Computed values

According to PBEsol on HSE06 geometries, the Nb–S complex (Nb_{Hf}–S_{O}) in m-HfO₂ (charge -1, spin 1, on the O site with 3 Hf at a mean 2.08 Å, about C1 symmetry, nucleus: Hf with 6 O at 2.03 to 2.26 Å and 1 S at 2.53 Å, 3.48 Å from the atom with the most spin) (remark: hardly checked against measurements for such a metal; the isotropic part lacks core polarization) has an isotropic ¹⁷⁷Hf hyperfine coupling a of 16.3 MHz and an axial ¹⁷⁷Hf hyperfine coupling b (A∥ = a + 2b) of 0.46 MHz.
According to PBEsol on HSE06 geometries, the Ti–Y complex (Ti_{Hf}–Y_{Hf}) in zircon-type HfSiO₄ (charge 0, spin 1/2, about C1 symmetry, nucleus: Hf with 8 O at 2.08 to 2.69 Å, 4.74 Å from the atom with the most spin) (remark: the isotropic part lacks core polarization) has an isotropic ¹⁷⁷Hf hyperfine coupling a of -4.42 MHz and an axial ¹⁷⁷Hf hyperfine coupling b (A∥ = a + 2b) of 0.73 MHz.
According to DD-PBE0 on HSE06 geometries, the C–Sc complex (C_{O}–Sc_{Hf}) in ZrHfO₄ in Pc, no. 7 (polar orthorhombic phase, Hf and Zr in alternate (001) planes, charge +2, spin 1/2, on the O site with 1 Hf and 2 Zr at a mean 2.11 Å, about C1 symmetry, nucleus: Hf with 7 O at 2.02 to 2.30 Å and 1 C at 2.66 Å, 2.66 Å from the atom with the most spin) (remark: the isotropic part lacks core polarization) has an isotropic ¹⁷⁷Hf hyperfine coupling a of 7.45 MHz and an axial ¹⁷⁷Hf hyperfine coupling b (A∥ = a + 2b) of 0.39 MHz.